Simulation summary

1. an isolated pair of neutral Sr and Hg atoms, lowest electronic state found, spin-unrestricted: scalar-relativistic r²SCAN N↑ − N↓ at 1.4 Å separation 2, N↑ − N↓ at 1.5 Å separation 2, N↑ − N↓ at 1.6 Å separation 2, N↑ − N↓ at 1.8 Å separation 2, N↑ − N↓ at 2 Å separation 2, N↑ − N↓ at 2.2 Å separation 2
2. rock-salt MgO, Mg-site vacancy, charge +2, spin 2, about D4h symmetry, nucleus: Mg with 6 O at 2.00 to 2.25 Å, 2.25 Å from the atom with the most spin, mean of 4 alike: r²SCAN on HSE06 geometries (remark: HSE06, which gave the structure, may spread the hole too far) ²⁵Mg quadrupolar coupling constant C_Q 3.85 MHz, integrated spin magnetization in the atom's Voronoi volume 0.004 electrons
3. clean ruthenium (0001) surface, reaction NiCp2 → C10H9Ni* + H* (by C-H scission; NiCp2 = bis(cyclopentadienyl)nickel), supercell area 1.01 nm², p_gas = 10 Pa: transition-state theory on rev-vdW-DF2//r²SCAN+rVV10 (remark: this method missed its lab check on sticking probabilities; crowded by its periodic images; the adsorbed molecule has a nearly broken bond) Arrhenius activation energy of the surface reaction starting from the adsorbed state at 250 °C 0.11 eV, log10 k_fwd (k_fwd in s⁻¹, adsorbed reactant) at 250 °C 11.2
4. clean Si(001)-2×1, band of the rock of SiH2 bonded to Si (mixed with the wag of SiH2 bonded to Si; one mode per cell) at the reacting site after the step Si2H6(g) → Si2H5* + H* (at the two atoms of one dimer (bare Si and bare Si)), 2.4 nm² cell: rev-vdW-DF2 (remark: the product may have lower forms) band position (harmonic approximation) 495 cm^-1
5. bare Pnma-NiSi(010) (shortest cell edge along b), S atom (bonded to O and 2 Cl, and to Si of the surface) of intact adsorbed SOCl2, coverage 0.89 × 10¹⁴ cm⁻²: r²SCAN+rVV10 (remark: the thin slab distorts; the surface is metastable, as it has a lower form; at best metastable, as a reacted form is lower) sulfur–oxygen bond length 1.58 angstrom, d_min(S–Cl) 2.38 angstrom, maximum S–Cl bond length 2.41 angstrom, d(S–Si_surf) 2.52 angstrom, vertical distance above the highest heavy atom of the adsorbate-free surface 2.1 angstrom
6. H_i in amorphous InGaZnO4 generated with a cooling rate of 270 K/ps, mean across sites: HSE06 (relaxed in HSE06) (remark: a learned potential made the glass; not checked against measurements) minimum activation energy for a single proton jump to another O, charge state +1 0.70 eV
7. gaseous BCl2(OEt), name: dichloro(ethoxy)borane: CCSD(T)//ωB97X-D3(BJ) (remark: not checked against measurements; the ion is at best metastable) VDE of the anion 1.56 eV
8. initially bare TiN(100), after adsorbing 2.8 H per nm², 0.71 nm² cell: r²SCAN+rVV10 (remark: from a provisional projection) ICOHP(H-Ti), mean for added H bonded to 1 Ti -3.41 eV, mean BO(H–Ti) by ICOBI, added H bonded to 1 Ti 0.72